AgZnNiF6 (C2/c), (010) surface, ending in Zn over 2 F and NiF2, from the bulk band edges by r²SCAN+U => conduction band minimum below the vacuum level 6.43 eV